DFT results

With PBEsol, we obtain for the band of the symmetric Si-N stretch of NH bonded to two Si (mixed with the motion of the slab's own bonds; bend of SiH bonded to two Cl and N; one mode per cell) at the reacting site after the step N-H* + SiHCl3 → N-SiHCl2* + HCl on β-Si<sub>3</sub>N<sub>4</sub>(0001) surface terminated with 6.0 NH<sub>2</sub> and 6.0 NH per nm² (simulation cell of 1.5 nm²) (remark: such values missed their lab check in r2SCAN+rVV10; the product may have lower forms; less sure, as it couples to atoms that were held) a ν̃_harm of 747 1/cm.
With r2SCAN+rVV10, we obtain for the band of the Ga-O stretch of O bonded to Ga and Si (the higher in wavenumber of 2 such; one mode per cell) at the reacting site after the step O-H* + O-Si(SiCl3)Cl2* → (O)2Si(SiCl3)Cl* + HCl (earlier: Si2Cl6 binds at O-H and loses Cl as HCl; SiCl3 = trichlorosilyl) on amorphous InGaZnO4 with 6.9 OH per nm² (1.2 nm² cell) (remark: such values missed their lab check in r2SCAN+rVV10; one small patch, and a learned potential made the glass; the product may have lower forms) a ν̃_harm of 595 1/cm and a vibrational wavenumber in the harmonic approximation with hydrogen exchanged for deuterium of 595 1/cm.
With PBEsol, we obtain for the band of the bend of OH bonded to Si (mixed with the motion of the slab's own bonds; the 2nd highest in wavenumber of 3 such; one mode per cell) at the reacting site after the step O-H* + O-MoCl4* → (O)2MoCl3* + HCl (earlier: MoCl5 binds at O-H and loses Cl as HCl) on amorphous SiO<sub>2</sub> with a surface OH density of 4.1 nm⁻² (simulation cell of 1.5 nm²) (remark: such values missed their lab check in r2SCAN+rVV10; one small patch, and a learned potential made the glass; another conformer than in r2SCAN+rVV10; the product may have lower forms) a ν̃_harm of 828 1/cm.
With RPBE at r2SCAN's lattice, we obtain for N on O's site next to interstitial H in HfO2 [Pca21] (charge +2, at a 3-fold site of O, C1 symmetry, local vibrational mode: the 3rd highest of 4, a bend or wag of H across its bond to N) a ν<sub>harm</sub> of 888 1/cm.
With r2SCAN+rVV10, we obtain for a loss peak (mostly the antisymmetric deformation of CH3 bonded to Si) in the infrared difference spectrum (after less before, reacting groups only, field normal to the surface, 20 cm-1 line width) of the step O-SiMe3* + TiCl4 → O-TiCl3* + SiMe3Cl (earlier: SiMe3(NMe2) binds at O-H and loses NMe2 as HNMe2) on hydroxylated (0001) surface of α-Al<sub>2</sub>O<sub>3</sub> at a bridging OH coverage of 15.3 nm⁻² (simulation cell of 1.4 nm²) (remark: such values missed their lab check in r2SCAN+rVV10; the product may have lower forms) a ν̃_harm of 1489 1/cm.
With r2SCAN+rVV10, we obtain for the band of the antisymmetric C-H stretch of CH2 bonded to C and Ru (2 modes per cell) at the reacting site after the step Ru(dmbd)(CO)3 → Ru(dmbd)(CO)2* + CO* (dmbd = 2,3-dimethylbutadiene) on bare Al(111) (1.1 nm² cell) (remark: such values missed their lab check in r2SCAN+rVV10; the product may have lower forms) an intensity-weighted band center in the harmonic approximation of 3165 1/cm, a 0→1 transition wavenumber (Morse oscillator estimate) of 3031 1/cm and a vibrational wavenumber in the harmonic approximation with hydrogen exchanged for deuterium of 2354 1/cm.
With rev-vdW-DF2, we obtain for the band of the symmetric Ti-Cl stretch of Cl bonded to Ru and Ti (mixed with the Ru-Cl stretch of Cl bonded to Ru and Ti; one mode per cell) at the reacting site before the step TiCl3* → TiCl2* + Cl* (earlier: TiCl4 dissociates at its bond to Cl) on bare (0001)-oriented Ru (simulation cell of 1.0 nm²) (remark: such values missed their lab check in r2SCAN+rVV10) a ν̃_harm of 303 1/cm.
With PBEsol, we obtain for the band of the antisymmetric deformation of CH3 bonded to three Mo (the higher in wavenumber of 2 such; one mode per cell) at the reacting site after the step AlMe2(OiPr) → AlMe(OiPr)* + Me* on bare (110)-oriented Mo (simulation cell of 1.1 nm²) (remark: such values missed their lab check in r2SCAN+rVV10; the product may have lower forms) a ν̃_harm of 1256 1/cm.
With RPBE at r2SCAN's lattice, we obtain for an Al–O defect pair (Al<sub>Si</sub>–O<sub>i</sub>) in 4H-SiC (4H polytype, charge +1, Cs symmetry, local vibrational mode: the highest of 4, mainly a stretch of C-O) a ν<sub>harm</sub> of 1233 1/cm.
Calculations on a Si–Si defect pair (Si<sub>La</sub>–Si<sub>La</sub>) in hexagonal La<sub>2</sub>O<sub>3</sub> [P-3m1] (charge 0, C1 but nearly Cs symmetry, local vibrational mode: the 3rd highest of 6) with r2SCAN (remark: its lab check passed, but had no case like this) yield a ν<sub>harm</sub> of 823 1/cm and a harmonic vibrational frequency ω after ²⁸Si-to-³⁰Si isotopic substitution of the defect's two Si atoms of 810 1/cm.
With rev-vdW-DF2, we obtain for the band of the antisymmetric deformation of SnH3 bonded to Ge (2 modes per cell) at the reacting site after the step SnH4(g) → SnH3* + H* (at neighbouring atoms of two dimers in one row (bare Ge and bare Ge)) on silicon (001) (clean, 2x1 reconstruction) (simulation cell of 2.4 nm²) (remark: the product may have lower forms) an intensity-weighted band center in the harmonic approximation of 680 1/cm.